Task: estimate the HISS result for Se on O's site in monoclinic ZrO2 in P21/c (on the O site with 3 Zr neighbours at a mean 2.09 Å, net spin 1 μB at charge +1 and 0 μB at charge 0) (remark: it has rearranged away from the named sites; one charge is never the lowest (negative U); such values missed their lab check).
Answer: vertical emission energy if radiative (electron capture at charge +1) 2.29 eV and vertical photoionization energy (electron release from charge 0) 4.72 eV

Q: What does DD-r²SCAN give for Re on Al's site in alpha-Al2O3 in R-3c (net spin 1 μB at charge +3 and 2 μB at charge +2) (remark: such values missed their lab check)?
A: The vertical emission energy if radiative (electron capture at charge +3) is 7.05 eV, the vertical photoionization energy (electron release from charge +2) is 9.53 eV, the vertical emission energy if radiative (hole capture at charge +2) is 0.62 eV and the vertical photoionization energy (hole release from charge +3) is 3.10 eV.

Task: estimate the hybrid DFT (HSE06) result for the V_{Si}-As_{Si} associate in 4H-silicon carbide (h and k Si sites, moment 2 μB for q = +1 and 3 μB for q = 0, metastable structure for q = +1) (remark: the same atoms are lower as another defect; may be a broken-symmetry spin state; the spin is unsure; such energies were too low in their lab check).
Answer: vertical emission energy if radiative (electron capture at charge +1) 2.13 eV, vertical photoionization energy (electron release from charge 0) 2.66 eV, vertical emission energy if radiative (hole capture at charge 0) 0.48 eV and vertical photoionization energy (hole release from charge +1) 1.01 eV

Task: estimate the hybrid DFT (HSE06) result for C on O's site next to interstitial Li in α-quartz SiO2 in P3221 (net spin 2 μB at charge +1 and 1 μB at charge 0, in a metastable form at charge +1) (remark: a lower electronic state was found; the pair isn't bound at some charges; such energies were too low in their lab check).
Answer: vertical emission energy if radiative (electron capture at charge +1) 4.60 eV, vertical photoionization energy (electron release from charge 0) 7.40 eV, vertical emission energy if radiative (hole capture at charge 0) 0.43 eV and vertical photoionization energy (hole release from charge +1) 3.23 eV

Q: What does hybrid DFT (HSE06) give for the point defect Fe_{Ge} in rutile germanium dioxide (M_tot = 3 μ_B at q = +1, M_tot = 2 μ_B at q = 0) (remark: such energies were too low in their lab check)?
A: The vertical emission energy if radiative (electron capture at charge +1) is 2.92 eV and the vertical photoionization energy (hole release from charge +1) is 0.85 eV.

Task: estimate the HISS result for the V_{O}-Ga_{Hf} associate in HfZrO4 (HZO) in Pc (at an O site coordinated by 2 Hf and 1 Zr (mean distance 2.11 Å), magnetic moment 1 μB in charge state 0 and 0 μB in charge state -1) (remark: one charge is never the lowest (negative U); the host also self-traps holes; such values missed their lab check).
Answer: vertical emission energy if radiative (hole capture at charge -1) 2.14 eV and vertical photoionization energy (hole release from charge 0) 5.69 eV

Q: What does DD-r²SCAN give for the V_{O}-S_{O} associate in monoclinic hafnium oxide in P21/c (3-fold Hf-coordinated O site (mean distance 2.08 Å) and 3-fold Hf-coordinated O site (mean distance 2.08 Å), total magnetic moment 0 μB for q = +2 and 1 μB for q = +1, metastable configuration for q = +1) (remark: it has rearranged away from the named sites; such values missed their lab check)?
A: The vertical emission energy if radiative (electron capture at charge +2) is 0.74 eV and the vertical photoionization energy (electron release from charge +1) is 3.02 eV.

Task: estimate the hybrid DFT (HSE06) result for Rh on In's site in bixbyite In2O3 in Ia-3 (on the In site with 6 O neighbours at a mean 2.18 Å, net spin 1 μB at charge +1 and 0 μB at charge 0) (remark: such energies were too low in their lab check).
Answer: vertical emission energy if radiative (electron capture at charge +1) 0.51 eV and vertical photoionization energy (electron release from charge 0) 1.86 eV

Task: estimate the HISS result for the H_{i}-N_{O} associate in β-gallium oxide (3-coordinate O site, mean O–Ga bond length 1.91 Å, spin-only moments 1 μB (charge +3) and 0 μB (charge +2), charge +2 in a higher-lying local minimum) (remark: the pair isn't bound at some charges; such values missed their lab check).
Answer: vertical emission energy if radiative (electron capture at charge +3) 1.21 eV and vertical photoionization energy (electron release from charge +2) 4.81 eV